{"formula": "ZrNb3S6", "sg": "P6322", "xc": "DFT (r2SCAN)", "V/N [Å3/atom]": 19}